formula & space group & functional & remark & result \\
\hline
BeMn$_4$Se$_2$Te$_3$ & Cm, no. 8 & HSE06 & not the ground state & frequency of the lowest Γ-point optical mode (negative values denote imaginary frequencies) 37.20 cm-1 \\
Sc$_2$NbZn intermetallic & P4/mmm, no. 123 & HSE06 & - & frequency of the lowest Γ-point optical mode (negative values denote imaginary frequencies) 130.2 cm-1 \\
lead diselenide (PbSe$_2$) & Pa$\bar{3}$, no. 205 & r2SCAN & - & frequency of the lowest Γ-point optical mode (negative values denote imaginary frequencies) 17.51 cm-1 \\
YHfTaO$_6$ (yttrium hafnium tantalum oxide) & P4$_2$nm, no. 102 & PBEsol & - & frequency of the lowest Γ-point optical mode (negative values denote imaginary frequencies) 66.80 cm-1; average ε$_∞$ 4.849; zero-frequency electronic refractive index (directional average) 2.202; refractive index difference n$_e$ − n$_o$ 0.097 \\